DFT results

Au3GeSb2 (I4/mmm, No. 139) | r2SCAN | average QTAIM atomic volume of Au 23.8 Å^3 | average QTAIM atomic volume of Ge 18.0 Å^3 | average QTAIM atomic volume of Sb 21.9 Å^3
MnGeON (P4/nmm, No. 129) | r²SCAN+rVV10 | average QTAIM atomic volume of Mn 10.0 Å^3 | average QTAIM atomic volume of Ge 17.3 Å^3 | average QTAIM atomic volume of O 13.0 Å^3 | average QTAIM atomic volume of N 14.3 Å^3
La2Mo2O7 (I41/a) | r²SCAN+U | average QTAIM atomic volume of La 17.8 Å^3 | average QTAIM atomic volume of Mo 11.1 Å^3 | average QTAIM atomic volume of O 13.2 Å^3
LaNi2Ga2 (I4/mmm) | r2SCAN | average QTAIM atomic volume of La 21.1 Å^3 | average QTAIM atomic volume of Ni 16.6 Å^3 | average QTAIM atomic volume of Ga 16.2 Å^3